First-principles data

Mn/1T-PtSe2 monolayer (single adatom) / r²SCAN+rVV10 (remark: may depend on the cell and k-mesh) / minimum adatom–Se distance at the TS of the lowest-barrier hop: 2.33 Å / height above the topmost atom of the clean surface at the saddle point of the lowest-barrier hop: 0.34 Å / q_Bader at the saddle point of the easiest hop: 1.05 e / abs(ms) of the adatom from Hirshfeld partitioning, saddle point of the lowest-barrier hop: 4.06 μ_B
Cu₁ on 3% biaxially strained (tensile) monolayer WSe2 / r²SCAN+rVV10 / nearest-neighbor Se distance at the lowest-energy site: 2.36 Å / vertical adatom height in the most favourable adsorption site, referenced to the clean surface's outermost atom: 1.24 Å / QTAIM (Bader) charge at the minimum-energy site: 0.26 e / Hirshfeld spin moment (absolute value) of the adsorbed atom at its global-minimum adsorption site: 0.35 μ_B